DFT results

Calculations on a Ga atom (bonded to 4 O; 3.41 Å from the defect) at an O vacancy holding one H (charge +1; as H on metal; the missing O was bonded to 2 Ga and 2 Zn; nearest metals Zn at 1.6 Å, Zn at 2.2 Å, Ga at 2.3 Å, Ga at 2.6 Å and Ga at 3.5 Å) in melt-quenched amorphous InGaZnO4 (quench rate 3 K/ps) with r²SCAN (remark: not checked against measurements; a learned potential made the glass; without the cell's charged background, about 0.2 eV higher per unit of positive charge; with the core hole its sign may differ) yield an initial-state Ga 1s core-level binding energy shift relative to the Ga average in the defect-free film of 0.27 eV and a Ga 1s binding energy shift in the initial-state approximation, relative to the same atom without the defect of 0.00 eV.
With optB86b-vdW on r²SCAN geometries, we obtain for Ni solute in orthorhombic dimolybdenum carbide (Pbcn) (chemical potentials bounded by the elemental phases or spontaneous vacancy formation, competing compounds not considered) (remark: not checked against measurements) an equilibrium interstitial diffusion activation energy Q in the Mo-rich limit, measured from its lowest-energy site of 3.44 eV and an equilibrium interstitial diffusion activation energy Q in the C-rich limit, measured from its lowest-energy site of 3.72 eV.
Calculations on the etch step *Hf + *OH + HF(g) → *Hf-F + H2O(g) (HF turning OH into H2O; once the site has reacted with 1 HF) on HfO2(001) (monoclinic phase, bare surface) (simulation cell with a 1.06 nm² cross-section parallel to the surface) with r²SCAN+rVV10 (remark: not checked against measurements; a better way to the gas may need less; a lower path may exist; the surface is metastable, as it has a lower form) yield an overall barrier including desorption (largest rise from any state to a later one) of 1.94 eV.
With transition-state theory on optB88-vdW//r²SCAN+rVV10, we obtain for the reaction Hf(NEtMe)4 → Hf(NEtMe)3* + NEtMe* (Hf(NEtMe)4 = tetrakis(ethylmethylamido)hafnium) at a full inhibitor layer of acetic acid (bound by AcOH → C2H3O2* + ½ H2; 7.4 per nm²), less one molecule per cell, on pristine W(110) (1.48 nm² surface unit cell, gas-phase pressure of 10 Pa) (remark: not checked against measurements; from a constrained structure, not a true saddle; the inhibitors move aside, over an unknown barrier; with estimated vibrations) a log10 of the first-order rate constant for reaction of the adsorbed species, in s⁻¹, at 250 °C of -39.7.
Calculations on the band of the Si-O stretch of OH bonded to Mo and Si (mixed with the motion of the slab's own bonds; one mode per cell) at the reacting site before the step O-H* + O-MoCl4* → (O)2MoCl3* + HCl (earlier: MoCl5 binds at O-H and loses Cl as HCl) on amorphous SiO2 surface with 4.1 OH groups per nm² (cell covering 1.5 square nanometres) with PBEsol (remark: such values missed their lab check in r2SCAN+rVV10; one small patch, and a learned potential made the glass; less sure, as it couples to atoms that were held) yield a wave number (harmonic) of 811 cm⁻¹.
With harmonic transition-state theory on RPBE//rev-vdW-DF2, we obtain for the reaction MoH2(Cp)* → MoH2* + (Cp)* on Mo/N-terminated β-Mo2N(001) (remark: no saddle, and the path may rise further) a base-10 logarithm of the forward reaction rate constant in s⁻¹ at 200 °C of -2.3, a base-10 logarithm of the forward reaction rate constant in s⁻¹ at 300 °C of 0.3, a base-10 logarithm of the forward reaction rate constant in s⁻¹ at 400 °C of 2.2 and a log10 of the reverse rate constant in s⁻¹ at 300 °C, per site at unit coverages of 10.2.
Calculations on a C atom (bonded to 3 H and C; 1.8 Å above the adsorbate-free surface's top heavy atom) of intact adsorbed C2H6 on (2×2) phase of fcc-site O on Ir(111) at 1/4 ML coverage (surface coverage 0.98 nm⁻²) with r²SCAN ΔSCF on r²SCAN+rVV10 geometries (remark: not checked against measurements) yield a C 1s CLS (reference: C bonded to 3 H and C in C2H6 gas, adsorbate-free surface WF added) of -1.54 eV, a C 1s core-level shift in the initial-state approximation (referenced to C bonded to 3 H and C in gas-phase C2H6, with the pre-adsorption work function added) of 1.44 eV and a final-state term of the C 1s CLS (ref. C bound to 3 H and C in C2H6 gas, adsorbate-free surface WF added) of -2.98 eV.
With B2GP-PLYP-D3(BJ)//ωB97X-D3(BJ), we obtain for the gas-phase dissociative electron attachment e⁻ + RuHCl3 → RuHCl2 + Cl⁻ (remark: not checked against measurements; a ground state's spin is unsure) a thermochemical reaction threshold ΔE(0 K) of -0.90 eV.
With ωB97M-V//ωB97X-D3(BJ), we obtain for H loss from RuH(CO)4⁺ to give Ru(CO)4⁺ in the gas phase (remark: not checked against measurements) a 0 K dissociation energy of 2.80 eV.
Calculations on a freestanding (100) thin film (t = 0.5 nm) of cubic niobium (Im-3m) (3 ML thick) with r²SCAN (remark: not checked against measurements) yield an energy per atom relative to the bulk crystal at 0 K of 1.066 eV per atom and a (E − E_bulk)/A at 0 K (A the nominal surface area) of 2.33 J/m2.
With RPBE//r²SCAN+rVV10, we obtain for the reaction HfI4 → HfI3* + I* on pristine Ru(0001) (cell footprint 1.01 nm²) (remark: r2SCAN+rVV10 missed its lab check on barriers; other bonds change too) a reaction barrier from the adsorbed state of -0.01 eV and an apparent activation energy relative to the separated reactants of -2.23 eV.
With RPBE//rev-vdW-DF2, we obtain for F atom transfer from adsorbed Al(CH3)F2 to the Al-terminated Al3Ta(110) surface, leaving Al(CH3)F* (remark: this method puts whole depositions too far uphill) a reaction energy at infinite separation of the adsorbed species of 0.67 eV.
Calculations on the reaction [C5H7O2]* + Hf(NMe2)4 → NMe2* + [C5H7O2]Hf(NMe2)3* (Hf(NMe2)4 = tetrakis(dimethylamido)hafnium) at a full inhibitor layer of acetylacetone (enol) (bound by Hacac + OH* → C5H7O2* + H2O; 3.0 per nm²) on hydroxylated ZrO2(-111) in the monoclinic phase, with 4.5 bridging OH/nm² (1.33 nm² surface unit cell, gas-phase pressure of 10 Pa) with transition-state theory on ωB97M-V//r²SCAN+rVV10 (remark: not checked against measurements; from a constrained structure, not a true saddle; the final products' energy is unknown; with estimated vibrations) yield a log10 of net reaction events per site per second at 150 °C, disregarding competing reactions of -47.1, a log10 of net reaction events per site per second at 250 °C, disregarding competing reactions of -39.6 and a log10 of net reaction events per site per second at 350 °C, disregarding competing reactions of -34.6.
Calculations on an In atom (neighbours O at 2.10, 2.13, 2.21, 2.23, 2.24 and 2.27 Å; nearest metal In at 3.19 Å) in non-crystalline In–Ga–Zn oxide with [In]:[Ga]:[Zn] = 10:1:1 (defect-free quenched configuration #4) with LAK ΔSCF on r²SCAN geometries (remark: not checked against measurements; a learned potential made the glass) yield an In 3d binding energy relative to the average for indium in the defect-free film of -0.11 eV.
Calculations on CCHCHC(C)CHC* → CCHCHCCHC* + C* on Rh(111) with harmonic transition-state theory on optB88-vdW//rev-vdW-DF2 (remark: the same calculation in rev-vdW-DF2 missed its lab check on barriers; the saddle has no imaginary mode on a rigid slab; the barrier may be too low, as DFT didn't follow the whole path) yield a base-10 logarithm of the forward reaction rate constant in s⁻¹ at 200 °C of 0.7, a base-10 logarithm of the forward reaction rate constant in s⁻¹ at 300 °C of 2.9, a base-10 logarithm of the forward reaction rate constant in s⁻¹ at 400 °C of 4.4 and a log10 of the reverse rate constant in s⁻¹ at 300 °C, per site at unit coverages of 4.9.
With HISS, we obtain for substitutional zinc on the silicon site in beta-silicon nitride (P63/m) (spin-polarized, total moment 1 μB at charge state +1 and 2 μB at charge state 0) (remark: the spin is unsure; a lower electronic state was found; such values missed their lab check) a vertical luminescence energy for conduction-band electron capture, initial defect charge +1 of 1.77 eV and an E_opt (vertical), hole photoionization to the valence band from charge +1 of 4.85 eV.
With transition-state theory on RPBE//r²SCAN+rVV10, we obtain for the reaction SiH2Cl2(g) → SiH2Cl* + Cl* (dissociative adsorption) at the two atoms of one dimer (bare Si and bare Si) on otherwise hydrogen-covered Si0.25Ge0.75(001)-(2×1) surface (cell cross-section 2.51 nm² parallel to the surface) (remark: r2SCAN+rVV10 missed its lab check on barriers; one random arrangement of the alloy) a log10 of the reaction rate per free site in s⁻¹ from the gas at 1 Torr and 300 °C of -1.6, a log10 of the reaction rate per free site in s⁻¹ from the gas at 1 Torr and 400 °C of -1.2 and a log10 of the reaction rate per free site in s⁻¹ from the gas at 1 Torr and 500 °C of -0.8.
Calculations on hydroxylated β-Ga2O3(010), with 5.8 terminal OH and 5.8 bridging OH per nm², after adsorbing 0.7 HF per nm² (1.37 nm² cell) with r²SCAN+rVV10 yield a q_H from Bader charge analysis, averaged over added H with 1 O in the first coordination shell of 0.63 e and a mean bonded H-O interatomic distance, added H attached to 1 O of 0.973 angstrom.
Calculations on the reaction SiH4 → SiH3* + H* on pristine Cu(111) (cell footprint 0.88 nm²) with rev-vdW-DF2//r²SCAN+rVV10 (remark: r2SCAN+rVV10 missed its lab check on barriers; the saddle may be that of another motion) yield a reaction barrier from the adsorbed state of 0.02 eV, an apparent activation energy relative to the separated reactants of -0.19 eV and a max ΔE‡ from a minimum on the path of 0.10 eV.
With HSE06 on r²SCAN geometries, we obtain for an ordered alloy with Sn substituting for 1 of 32 Si atoms in silicon (Fd-3m) (neutral Si31Sn supercell, space group I-43m, (111)[11-2] shear, all other stress components relaxed) (remark: on a coarse k-mesh that may miss the band edges) a band gap at the r2SCAN peak stress (highest occupied to lowest unoccupied level, zero if the solute adds carriers) of 0.00 eV.
Calculations on the gas-phase dissociative electron attachment e⁻ + SnH3(NEt2) → SnH3⁻ + NEt2 with B2GP-PLYP-D3(BJ)//ωB97X-D3(BJ) (remark: not checked against measurements) yield a thermochemical reaction threshold ΔE(0 K) of 0.76 eV.
Calculations on a Zn atom (neighbours O at 1.91, 1.99 and 2.00 Å; H at 1.62 Å; nearest metal In at 3.01 Å; 1.62 Å from the defect) at an O vacancy holding one H (charge -1; as H on metal; the missing O was bonded to 2 In and 1 Zn; nearest metals Ga at 1.1 Å, Zn at 1.8 Å, Zn at 2.0 Å, In at 3.3 Å and Zn at 3.4 Å) in non-crystalline In–Ga–Zn oxide with [In]:[Ga]:[Zn] = 3:1:1 with r²SCAN (remark: such values missed their lab check; a learned potential made the glass; it may ionize in a larger cell; metals trap two of the electrons, and in HSE06 such forms are almost never as stable as charge +1) yield an electric quadrupole interaction constant C_Q(⁶⁷Zn) of 15.6 MHz and a ηQ of 0.47.
With HSE06, we obtain for interstitial hydrogen close to the interface of a HfO2/SiO2 bilayer on (001)-oriented Si0.75Ge0.25 biaxially strained to the Si lattice constant (1.6 Å into the amorphous SiO2 from interface 4, the lower (001) face of Si0.75Ge0.25 against SiO2, bonded to 1 O at charge +1, bonded to 1 Si at charge -1) (remark: one site in one model; shallow levels aren't counted; probably a metastable form) an energetically favoured charge state with EF at the top of the Si0.75Ge0.25 valence band of 1 e and a stable charge state for the Fermi level at the Si0.75Ge0.25 conduction band minimum of -1 e.
With scalar-relativistic LDA, we obtain for the La + Os system (two neutral atoms in free space) (head-on approach along the lowest potential curve found, at the stated c.m. energy) (remark: not checked against measurements; lacks spin-orbit coupling, which matters here) a distance of closest approach r0 at E = 1 eV of 1.680 angstrom, a distance of closest approach r0 at E = 3 eV of 1.650 angstrom, a distance of closest approach r0 at E = 10 eV of 1.568 angstrom, a distance of closest approach r0 at E = 30 eV of 1.431 angstrom, a distance of closest approach r0 at E = 100 eV of 1.221 angstrom and a distance of closest approach r0 at E = 300 eV of 1.005 angstrom.
With transition-state theory with Eckart tunneling on ωB97M-V//ωB97X-D3(BJ), we obtain for the gas-phase abstraction Ru(C2H5)Cp(CO)2 + NH2 → Ru(C2H4)Cp(CO)2 + NH3 (remark: not checked against measurements) a log10 P_rxn (per collision, T = 100 °C, high-pressure limit) of -7.1, a log10 P_rxn (per collision, T = 200 °C, high-pressure limit) of -6.6, a log10 P_rxn (per collision, T = 300 °C, high-pressure limit) of -6.2 and a log10 P_rxn (per collision, T = 400 °C, high-pressure limit) of -5.9.
Calculations on the gas-phase ion-pair dissociation e⁻ + WCl2Br3 → WCl2Br2⁺ + Br⁻ + e⁻ with B2GP-PLYP-D3(BJ)//ωB97X-D3(BJ) (remark: not checked against measurements) yield a thermochemical reaction threshold ΔE(0 K) of 6.82 eV.
With r²SCAN+rVV10, we obtain for bis(ethylcyclopentadienyl)ruthenium adsorbed on a full inhibitor layer of butanethiol (bound by BuSH + OH* → C4H9S* + H2O; 3.1 per nm²), less one molecule per cell, on OH-terminated amorphous Ta2O5 (4.7 OH nm⁻²) (cell footprint 1.27 nm²) (remark: one patch of a glass that a learned potential made; the slab has a lower form) a nearest-neighbor distance from the molecule's Ru to surface H of 2.56 angstrom, a precursor Ru height above the top non-hydrogen atom of the undisturbed layer of -2.0 angstrom and a net molecular charge in the adsorbed state (Bader partitioning) of 0.05 e.
With harmonic transition-state theory on optB88-vdW//rev-vdW-DF2, we obtain for O atom transfer from adsorbed RuO2 to the Al-terminated RuAl(100) surface, leaving RuO* (remark: the same calculation in rev-vdW-DF2 missed its lab check on barriers; an earlier saddle may be higher; only an estimate, as no saddle converged) a base-10 logarithm of the forward reaction rate constant in s⁻¹ at 200 °C of 7.4, a base-10 logarithm of the forward reaction rate constant in s⁻¹ at 300 °C of 8.3, a base-10 logarithm of the forward reaction rate constant in s⁻¹ at 400 °C of 8.9, a log10 of the reverse rate constant in s⁻¹ at 300 °C, per site at unit coverages of 7.9 and a log₁₀ of the surface reaction probability per collision from the gas phase at 300 °C of 0.0.
Calculations on the gas-phase dissociative electron attachment e⁻ + RuI → Ru⁻ + I with PBE0-D3(BJ)//ωB97X-D3(BJ) (remark: not checked against measurements; includes a large, rough spin-orbit shift; an atom's spin-orbit lowering may be too small) yield a thermochemical reaction threshold ΔE(0 K) of 1.80 eV.
With PBEsol + Boltzmann transport with a constant relaxation time, we obtain for KAu4Sn2 (I-4c2) (r2SCAN structure) (remark: the same calculation in r2SCAN missed its lab check on Hall coefficients for a constant mean free path) an ordinary RH at 295 K (H ∥ a, low-field limit, negative if electron-like) of -4.80 ×10⁻¹⁰ m³/C, a low-field ordinary RH (295 K, H ∥ c) of 11.6 ×10⁻¹⁰ m³/C and an ordinary RH at 295 K (low-field limit, directional average, negative if electron-like) of 0.679 ×10⁻¹⁰ m³/C.
With HSE06, we obtain for substitutional gallium on the indium site in bixbyite indium oxide (Ia-3) (charge +1, spin 1/2, on the In site with 6 O at a mean 2.18 Å, about C1 symmetry, nucleus: O with 4 In at 2.12 to 2.32 Å, 2.69 Å from the atom with the most spin) a ¹⁷O A_iso of -15.3 MHz, a ¹⁷O anisotropic hfi parameter (A∥ − a)/2 of -21.6 MHz, a ¹⁷O quadrupole coupling constant of -2.30 MHz, a quadrupolar asymmetry parameter ηQ of 0.20, a Voronoi atomic spin population ρ of 0.124 electrons and a l = 0 projected spin population in the atom's PAW sphere of 0.003 electrons.
With r²SCAN+rVV10, we obtain for the reaction O-H* + Ru(tmm)(CO)3 → O-Ru(CO)3(tmm·H)* (Ru(tmm)(CO)3 = tricarbonyl(trimethylenemethane)ruthenium) at a full inhibitor layer of aniline (bound by aniline + OH* → C6H6N* + H2O; 4.2 per nm²), less one molecule per cell, on Cu2O(100) with 5.6 bridging OH/nm² (model of native copper oxide) (cell footprint 1.43 nm²) (remark: not checked against measurements; from a constrained structure, not a true saddle) an apparent activation energy relative to the separated reactants of 1.13 eV, a reaction barrier from the adsorbed state of 1.81 eV and an inhibitor-induced shift in transition-state energy (inhibited minus uninhibited surface, each at its best site) of 0.94 eV.